DFT results

Compound; Space group; System; lab value; Functional; Result
orthorhombic ZrO(SO4) (zirconyl sulphate); Cmcm; element: O; -; DFT (r2SCAN); average O 1s screening shift 2.71 eV
PbFCl-type lanthanum fluoroselenide; -; -; -; DFT (r2SCAN); "volumetric mass density 6.35 g cm⁻³; energy above the lowest-energy combination of other phases 8 meV atom⁻¹; cohesive energy 5.78 eV per atom"
tetragonal RbLuO2; I-42d; -; -; DFT (r2SCAN); "optical permittivity ε_opt 2.96; lowest zone-center optical phonon frequency 63 cm^-1; highest zone-centre vibrational frequency including the LO shift 695 cm^-1"
Cs4Ti4Ge3O16; R3m; gap: G0W0; -; the Bethe-Salpeter equation (on r2SCAN's bands); "E_b^BSE (lowest singlet exciton) 1.651 eV; splitting between the lowest singlet and the first non-dark singlet 80 meV; exciton singlet–triplet splitting 75.5 meV"
antifluorite dimagnesium silicide; -; -; density = 1.94 g/cm³ (cubic, 298 K); r2SCAN+rVV10; "volumetric mass density 2.01 g cm⁻³; energy above the lowest-energy combination of other phases -78 meV atom⁻¹; cohesive energy 3.02 eV per atom"
tetragonal ReIr3B2; I4/mmm; -; -; DFT (r2SCAN); net magnetic moment μ 0.00 μB/atom
cubic CsKMg2F6; Fm-3m; -; -; DFT (r2SCAN); "bulk modulus (K) 75 GPa; modulus of rigidity (G) 46 GPa; Young modulus 116 GPa"
monoclinic Y2ZrO5; P2_1/c; -; -; DFT (r2SCAN); net magnetic moment μ 0.00 μB/atom